Compound & Symmetry & System & measured & Functional & Remark & Result \\
\hline
monoclinic WOBr3 & C2/m & - & - & r2SCAN+U+rVV10 & - & mean atomic volume 25.4 A^3/atom \\
cubic LuIr2Al & Fm-3m & - & - & DFT-r2SCAN & - & net spin moment 0.00 μ_B/atom \\
orthorhombic BaThO3 & Imma & - & - & DD-r2SCANH with spin-orbit coupling & - & Eg^dir − Eg (DD-r2SCANH) 0.00 eV \\
monoclinic Hf2CrFeGe2 & P21/m & double counting: fixed, kelvin: 600 & - & PBEsol+DMFT at 600 K with a fixed double counting & - & magnetic-ion contribution to the states at the poorer edge of the DMFT gap (0 if there is no gap or a wide band sets it) 0.0 % \\
monoclinic RbO3 & P21 & species: O2, start: crystal & - & DFT-r2SCAN & the crystal is unstable & reaction energy for O2 evolution -0.31 eV per molecule \\
orthorhombic KCuMnS2 & Cccm & - & - & DFT-HSE06 & - & computed Eg^dir 2.94 eV \\
monoclinic Mg3Se5I4 & C2 & - & - & HSE06+D3 & - & mean atomic volume 31.0 A^3/atom \\
monoclinic Y2NiGe2 & C2/m & - & - & DFT-PBEsol & - & formation enthalpy -0.90 eV/atom \\
cubic NiRhZnGa & F-43m & - & - & DFT-r2SCAN & - & net spin moment 0.00 μ_B/atom \\
orthorhombic Na2C2 & Cmce & - & - & DFT-r2SCAN & - & computed bandgap 3.70 eV \\
CsLaTe2Cl & P-3m1 & - & - & r2SCAN+rVV10 & - & formation enthalpy -1.58 eV/atom \\
monoclinic Cs3TlTeS & P21/m & - & - & optB86b-vdW & - & formation enthalpy -0.94 eV/atom \\
tetragonal ordered Rb0.5Na1.5O & P4/nmm & - & - & DFT-r2SCAN & - & formation enthalpy -1.28 eV/atom \\
LiCu3O3 & P4/mmm & - & - & DFT-r2SCAN & - & formation enthalpy -0.95 eV/atom \\
VO2(M1) & P21/c & - & Curie-Weiss temperature = -720 K & r2SCAN+U+rVV10 fit to orders & - & magnon bandwidth W from a fit to the energies of magnetic configurations 103 meV; paramagnetic Curie temperature θp by total-energy mapping of magnetic orders 107 K; magnon stiffness by total-energy mapping analysis 100 meV Å² \\
trigonal LiAlZr2S6 & P-31m & - & - & DFT-HSE06 & - & computed Eg^dir 2.21 eV \\
monoclinic CrPSe3 & C2/m & - & - & DFT-r2SCAN & - & net spin moment 0.00 μ_B/atom \\
rhombohedral Cs2LiCoCl6 & R-3m & - & - & DFT-HSE06 & - & computed bandgap 3.23 eV \\
monoclinic LaBr2Cl & P21/m & - & - & DFT-HSE06 & - & computed Eg^dir 4.82 eV \\
tetragonal Sc3RhN & P4/nmm & - & - & DFT-r2SCAN & - & calculated density 5.21 g/cc; signed distance to the hull of all other phases (positive above) 54 meV/atom; E_coh per atom 5.72 eV/atom; N(EF) 0.40 per eV per atom \\
tetragonal ZrCdIn2 & I4/mmm & - & - & DFT-r2SCAN & - & mean atomic volume 21.9 A^3/atom \\
Ag2PbSiS4 & I-42m & - & - & DFT-r2SCAN & - & calculated density 5.51 g/cc; signed distance to the hull of all other phases (positive above) 13 meV/atom; E_coh per atom 3.66 eV/atom \\
monoclinic Cs2Hg3I6Br2 & Cm & - & - & DFT-r2SCAN & - & mean atomic volume 46.7 A^3/atom \\
NiP2 & R-3 & - & NiP2 (monoclinic, C2/c): band gap = 0.5 eV (polycrystal, thermal gap, extrapolated to 0 K, resistivity versus temperature) & DFT-HSE06 & - & computed Eg^dir 1.37 eV \\